DFT results

Sn4Zn4Te3Se5 (Cmm2, No. 35), Cmm2 order with 25% unlike pairs / BEEF-vdW / N(E) within ~0.4 eV of EF 0.122 states/eV per atom
PbN3I (P21/m) / DFT-LDA / me* 1.40 m_0